Q: What does HSE03 give for a (10-10) film of CoPt (about 9 Å thick)?
A: The electron work function is 5.18 eV.